Calculated properties

At the r²SCAN+rVV10 level, a (1 0 0) slab of Li₂CdSiTe₄ in I4̄, no. 82 shows a surface energy γ of 0.42 J m-2. At the r2SCAN level, BPH in Cm, no. 8 shows a cell volume per atom of 11.3 Å³ per atom. Measurements on BeTe (F-43m) find a band gap of 2.8 eV. At the an optimally tuned hybrid with spin-orbit coupling level, B3 BeTe shows a calculated band gap of 2.78 eV. According to PBEsol's bands and phonons, by Fröhlich's formula, KSrSiTe₃ in C2/m, no. 12 has a Fröhlich α (greater of the electron and hole values) of 2.4. When Mn2B (I4/mcm) is measured, the density is 7.18 g/cm³ (tetragonal, theoretical density). According to r2SCAN, tetragonal Mn₂B has a ρ_calc of 7.30 g/cm3, a formation energy ΔEcp relative to the most competing phases of 40 meV/atom, an E_coh per atom of 4.49 eV atom⁻¹ and a Fermi-level density of states of 0.30 per eV per atom. According to r²SCAN+rVV10, Rb₂GeS₃ in C2/m, no. 12 has an incompressibility of 20 GPa. According to r²SCAN+rVV10, Mg8Hg23RhSe32 in P-42m has a calculated band gap of 0.15 eV. According to r2SCAN, the (001) surface of Y5Os4Ge10 in P4/mbm has a surface energy γ of 1.50 J m-2. According to HSE06, Nd3Ge2Si4N11 in P4bm (remark: 4f levels left out) has a calculated Eg (direct) of 3.96 eV. According to PBEsol, VW in Fd3̄m, no. 227 has a cell volume per atom of 14.3 Å³ per atom. According to r2SCAN, a (101̄1) slab of SmZr₂N₃ in P3̄m1, no. 164 has a work function of 2.16 eV. According to r2SCAN, NaCa3Dy2Ru6Si6 in P4mm has a formation energy from the elements of -0.76 eV atom⁻¹. According to r2SCAN, Ta₈W₇Au₆ in Fmmm, no. 69 has a cell volume per atom of 16.9 Å³ per atom. At the r²SCAN+rVV10 level, Tl₂SrCdF₆ in Pmma, no. 51 shows a formation energy from the elements of -2.78 eV atom⁻¹. At the r2SCAN level, Zr₂O in Imma, no. 74 shows a ρ_calc of 6.85 g/cm3, an E_coh per atom of 6.66 eV atom⁻¹ and a Fermi-level density of states of 0.252 per eV per atom. According to r²SCAN+rVV10, MoIn₂₆P₂₇ in F4̄3m, no. 216 has a largest site-resolved magnetic moment of 1.54 Bohr magnetons and a saturation magnetization of 0.03 T. According to r²SCAN+rVV10, Ca₃Al₂F₁₂ in Ia3̄d, no. 230 has a formation energy from the elements of -4.05 eV atom⁻¹. According to HSEsol, ZnGa2P4H4 in I-4 has a net spin moment of 0.00 μB per atom. According to PBEsol, with faces that a learned potential relaxed and DFT didn't, KNiV₃O₉ in P6̄c2, no. 188 has an E_form of a 5 nm particle from MLFF-relaxed slabs not re-relaxed in DFT of -2.070 eV atom⁻¹. According to r²SCAN+U, Sr5V3O13 in P-6 has a net spin moment of 0.00 μB per atom. According to r²SCAN+rVV10, a (1 0 0) slab of LiMgMnIn₁₃GaAs₁₆ in P1, no. 1 has a surface energy γ of 0.71 J m-2. According to r2SCAN, TmYBi₂ in R3̄m, no. 166 has a ρ_calc of 9.08 g/cm3, a formation energy ΔEcp relative to the most competing phases of 1 meV/atom and a Fermi-level density of states of 0.11 per eV per atom. At the r2SCAN level, a (1 0 0) slab of HgAl₄O₇ in C2/c, no. 15 shows a surface energy γ of 1.05 J m-2. At the r2SCAN level, La3O in P63/mcm shows a ρ_calc of 6.13 g/cm3, a formation energy ΔEcp relative to the most competing phases of 111 meV/atom, an E_coh per atom of 5.08 eV atom⁻¹ and a Fermi-level density of states of 0.60 per eV per atom. According to r2SCAN, Fe₃Ni₄Al in I4/mmm, no. 139 has a cell volume per atom of 11.4 Å³ per atom. According to r2SCAN, cubic ThP₂O₇ has a shear elastic modulus of 30 GPa and a Young modulus of 83 GPa. Measurements on YSi2 (phase not stated) find a work function of 3.26 eV. According to LDA, a (101̄1) slab of hexagonal YSi₂ has a work function of 4.27 eV. At the r2SCAN level, Cs2RbLuH6 in I4/m shows a net spin moment of 0.00 μB per atom. According to r2SCAN, Li₂Mg₆NiCu₆Sn₇ in R3, no. 146 has a ρ_calc of 5.76 g/cm3, a formation energy ΔEcp relative to the most competing phases of 7 meV/atom, an E_coh per atom of 3.13 eV atom⁻¹ and a Fermi-level density of states of 0.32 per eV per atom. At the r²SCAN+rVV10 level, Cd₄(SH)S₃Cl in P2₁/m, no. 11 shows a net spin moment of 0.00 μB per atom. According to r2SCAN, Ti₁₂In₅C₈ in P6̄m2, no. 187 has a net spin moment of 0.00 μB per atom. At the r2SCAN level, interstitial He in NaRh5P3 in P4/nmm shows an Eb of one added He atom of -0.64 eV, a ΔV_rel(He_i) of 5.7 Å³ and a He-induced change in net cell magnetic moment (one atom added) of 0.00 Bohr magnetons.